Formula  Space group  System  Functional  Remark  Result
B at the coincidence-lattice interface between Cu(111) and Si-terminated 3C-SiC(111)  -  0.72 nm² of interface per solute atom, surface cell ratio 13:9, relative rotation 13.9°, residual SiC strain -1.4% / -1.4%  RPBE  the same calculation in r2SCAN missed its lab check; an idealized interface, with no sites tried inside the SiC; the conductor would break within itself first; includes a transfer of charge that parted faces wouldn't have  solute-induced change in the work of separation per solute atom in the Rice-Wang model, solute on the SiC side after fracture (negative = embrittling) -1.28 eV
MoN  Pnma  He migration by the interstitial mechanism, in the fastest direction, along [010]  PBEsol + harmonic transition-state theory on rescaled r²SCAN geometries and vibrations  not checked against measurements; most of the impurity would be trapped at vacancies, so a measured diffusivity would be lower  common logarithm of the diffusion constant in m² s⁻¹ at 100 °C -21.9; common logarithm of the diffusion constant in m² s⁻¹ at 400 °C -15.0; common logarithm of the diffusion constant in m² s⁻¹ at 800 °C -11.8; apparent activation energy of the diffusion coefficient at 400 °C 1.14 eV; base-10 logarithm of the Arrhenius prefactor for diffusion in m²/s at 400 °C -6.4
4H-carborundum  P6₃mc  Mg-F pair (Mg_Si–Fᵢ), 4H polytype, charge -1, C1 but nearly Cs symmetry, local vibrational mode: the 5th highest of 6 found about its light atoms, mostly of atoms other than the defect's F and Mg, in a phonon gap  r²SCAN  its lab check passed, but had no case like this; the structure changed as it relaxed; further local modes may be missing  ν_harm 704 cm⁻¹; vibrational frequency in the harmonic approximation with magnesium-26 rather than magnesium-24 in the defect center 701 cm⁻¹; ω_harm (one ¹²C → ¹³C, 2.03 Å from defect Mg) 697 cm⁻¹
α-Al2O3  R-3c  interstitial Ta, net spin 1 μB at charge 0 and 2 μB at charge -1, in a metastable form at charge 0  r²SCAN  one charge is never the lowest (negative U); the spin is unsure; such values missed their lab check  E_rel (q = 0, from the q = -1 geometry) 2.22 eV
(1̄11)-oriented monoclinic HfO₂ after surface hydroxylation (2.3 × 10¹⁴ terminal and 2.3 × 10¹⁴ bridging OH groups/cm²)  -  C atom (bonded to 3 H and C; one of 6 alike) of intact adsorbed Mo(NtBu)2(NMe2)2, 0.57 nm⁻² coverage  r²SCAN ΔSCF on r²SCAN+rVV10 geometries  not checked against measurements  core-level C 1s binding-energy shift (relative to C bonded to 3 H and C in gaseous Mo(NtBu)2(NMe2)2) -0.09 eV; initial-state part of the C 1s shift (relative to C bonded to 3 H and C in gaseous Mo(NtBu)2(NMe2)2) 0.69 eV; final-state (screening) part of the C 1s shift (relative to C bonded to 3 H and C in gaseous Mo(NtBu)2(NMe2)2) -0.78 eV
water attack that cleaves the Hf–N bond of the oxidized hafnium nitride surface model HfF₃-NHHf(OH)₃ in an aqueous medium  -  3 extra explicit H2O, pure water, hydrolysis reaction  LC-ωPBE-D3(BJ)/SMD//B3LYP-D4  this method missed its lab check; the change with temperature is unreliable; the metal has fewer neighbors than in many solids, so may react far more easily than its film; the metal may hold too few waters; ωB97M-V's barriers on metals are below measured ones; forms with a further bridge, which can be much lower, were left out  base-10 logarithm of the per-bond Eyring rate (s⁻¹) in neat water at 80 °C 3.4; base-10 logarithm of the per-bond Eyring rate (s⁻¹) in neat water at 160 °C 5.4
monoclinic HfO2(001) on amorphous SiO2  -  Si atom (bonded to 3 O at 1.60 to 1.66 Å and 1 Si at 2.38 Å; 1.4 Å from the defect's centre; 1.4 Å into the amorphous SiO2 from the interface) at an O vacancy (charge 0; 1.9 Å into the amorphous SiO2 from the interface) in a stack  PBEsol ΔSCF on HSE06 geometries  atoms' shifts narrowly missed their lab check; one small model of the interface; the frozen core made Si's shifts 12% too large in test molecules  Si 2p core-level shift with respect to the mean binding energy in the interior of a-SiO₂ without the defect -1.04 eV; ΔE_init(Si 2p) relative to the mean binding energy inside defect-free a-SiO₂ -0.28 eV; final-state term in ΔEB(Si 2p), taking the interior mean of the defect-free amorphous SiO₂ as zero -0.76 eV
a free-standing (-111) film of 6 cation layers cut from monoclinic (P21/c) Hf0.5Zr0.5O2  -  Hf and Zr in alternate planes, bare, doped with 1 La for Hf and 1 F for O per 44 Å² cell, dopants in the outermost cation layer  PBEsol on r²SCAN+rVV10 geometries  the same calculation in r2SCAN+rVV10 missed its lab check  E_seg vs. slab center (negative favors segregation) -2.338 eV per La
a shorted capacitor of polar (Pca21) Hf0.5Zr0.5O2 (001) between Ni(001) electrodes  -  8 cation planes thick, ordered alloy, fcc Ni strained to fit the film, abrupt single-domain model, polarization counted from cubic fluorite  PBEsol on r²SCAN+rVV10 geometries  not checked against measurements  normal component of the electric field within the film (negative if directed against the polarisation) 2.5 MV/cm
(101)-oriented alpha-cristobalite SiO₂ with 4.9 Q3 Si-OH surface sites per nm²  -  band of the O-H stretch of OH bonded to Hf (the 2nd highest in wavenumber of 3 such; one mode per cell) at the reacting site after the step O-Hf(C5H5)(OH)2* + H2O → O-Hf(OH)3* + CpH (earlier: HfCp(NMe2)3 binds at O-H and loses NMe2 as HNMe2, then H2O replaces the grafted group's NMe2 with OH, releasing HNMe2 (twice)), lateral cell size 1.6 nm²  PBEsol  not checked against measurements; the product may have lower forms; rough, from few k-points  IR intensity per cell summed over both in-plane directions 130 km/mol
amorphous gallium-zinc oxide (5:1 Ga:Zn)  -  Zn atom (bonded to 5 O; to 4 O without the defect; 3.83 Å from the defect) at an O vacancy holding one H (charge -1; as H on metal; the missing O was bonded to 3 Ga; nearest metals Ga at 1.8 Å, Ga at 1.8 Å, Ga at 2.5 Å, Ga at 3.4 Å and Ga at 3.7 Å)  r²SCAN  such values missed their lab check; a learned potential made the glass; metals trap two of the electrons  C_Q (e²qQ/h) of ⁶⁷Zn 18.2 MHz; electric field gradient asymmetry parameter 0.21
O vacancy near the SiO₂ interface on the polar faces of 4H-SiC (model 3)  -  5.6 Å into the amorphous SiO2 from interface 1, the Si face, (0001), of 4H-SiC against SiO2, total charge 0, reaction: Si-Si + H2 → Si-H + H-Si  HISS  one path at one site in one model; may include a change elsewhere in the stack; not checked against measurements  EIS − E(site⁰) − E(H₂, gas) 0.01 eV; transition-state energy relative to the isolated neutral site and gas-phase H₂ 1.96 eV; final-state energy on the reaction path, measured from the unreacted neutral site and isolated H₂ -1.77 eV